Simulation summary

With PBE0-D3(BJ)//ωB97X-D3(BJ), we obtain for the vapor-phase protonolysis MeCpRh(chd) + HCOOH → Rh(HCOO)(chd) + MeCpH (MeCpH: 1-methylcyclopentadiene, chd: 1,3-cyclohexadiene) (remark: the same calculation in ωB97M-V missed its lab check on activation energies) an activation enthalpy at 298 K (from separated reactants, singlet path) of 101.1 kJ/mol.